First-principles data

We ran hybrid DFT (HSE06) on Pb2Zn2S3Te (space group R3m, no. 160) and found that its density ρ is 5.641 g/cm3, its mean distance to the closest neighbouring atom is 2.584 Å, its a is 4.003 Å, its cell parameter along the c axis is 48.92 Å and its ⟨d_NN⟩ (Zn site, 4-fold coordination) is 2.410 Å.